{"compound": "Au4GeP10", "space_group": "R3m", "system": "neutral P-on-Au antisite (4-fold site), 30-atom cell, from the pure elements", "method": "SevenNet-l3i5 (machine-learned potential)", "formation energy [eV]": 1.68}
{"compound": "trigonal ZrNbMoN3", "space_group": "P-3m1", "system": "neutral molybdenum on the niobium site, 48-atom supercell, referenced to the pure elements", "method": "PET-MAD-S 1.6 (machine-learned potential)", "formation energy [eV]": 2.11}
{"compound": "tetragonal LaRu2GeP", "space_group": "I4mm", "system": "neutral germanium on the ruthenium site, 25-atom supercell, referenced to the pure elements", "method": "HSE06", "remark": "doubtful: it includes the strain energy of another functional's geometry", "formation energy [eV]": 3.32}
{"compound": "orthorhombic In3Ga2N5", "space_group": "Imm2", "system": "neutral indium on the gallium site, 30-atom supercell, referenced to the pure elements", "method": "r²SCAN+D4", "formation energy [eV]": 1.16}
{"compound": "tetragonal Sc5PdNi4", "space_group": "P4/mmm", "system": "neutral missing nickel atom (site 2 of 2), 40-atom supercell, referenced to the pure elements", "method": "GGA-PBEsol", "formation energy [eV]": 1.46}
{"compound": "hexagonal V2RhC", "space_group": "P63/mmc", "system": "neutral missing rhodium atom, 32-atom supercell, referenced to the pure elements", "method": "LDA", "remark": "doubtful: it includes the strain energy of another functional's geometry", "formation energy [eV]": 3.18}
{"compound": "tetragonal SrRh2P2", "space_group": "I4/mmm", "system": "neutral missing strontium atom, 25-atom supercell, referenced to the pure elements", "method": "HSE06", "remark": "doubtful: it includes the strain energy of another functional's geometry", "formation energy [eV]": 2.44}
{"compound": "tetragonal Ba3Zr2O6", "space_group": "I4/mmm", "system": "neutral oxygen interstitial, 33-atom supercell, referenced to the pure elements", "method": "rSCAN", "remark": "doubtful: it includes the strain energy of another functional's geometry", "formation energy [eV]": -4.16}
{"compound": "LiAlSi2O6", "space_group": "C222", "system": "neutral O vacancy (2-fold site), 40-atom cell, from the pure elements", "method": "optB88-vdW", "remark": "doubtful: it includes the strain energy of another functional's geometry", "formation energy [eV]": 5.72}
{"compound": "TaNb2AsP2", "space_group": "Imm2", "system": "neutral As interstitial, 48-atom cell, from the pure elements", "method": "SevenNet-0+D3(BJ) (machine-learned potential)", "formation energy [eV]": 2.29}
{"compound": "monoclinic MgPtAu6", "space_group": "C2/m", "system": "neutral missing magnesium atom, 32-atom supercell, referenced to the pure elements", "method": "GAM", "formation energy [eV]": 2.03}
{"compound": "trigonal MgCdZn4S6", "space_group": "P3m1", "system": "neutral magnesium on the zinc site (site 3 of 4), 36-atom supercell, referenced to the pure elements", "method": "r²SCAN+D3(BJ)", "remark": "doubtful: it includes the strain energy of another functional's geometry", "formation energy [eV]": -1.40}